{"formula": "OH-terminated amorphous TiO2 (4.1 OH nm⁻²)", "case": "reaction O-H* + MoO2Cl2 → O-MoO2Cl* + HCl at a full inhibitor layer of acetylacetone (enol) (bound by Hacac + OH* → C5H7O2* + H2O; 2.0 per nm²), 1.46 nm² slab cell, gas phase at 10 Pa", "xc": "transition-state theory on HSE06-D3(BJ)//r2SCAN+rVV10", "remark": "not checked against measurements; from a constrained structure, not a true saddle; one patch of a glass that a learned potential made; the products lie above the transition state; with estimated vibrations", "log10 of net reaction events per site per second at 250 °C, disregarding competing reactions": 4.2}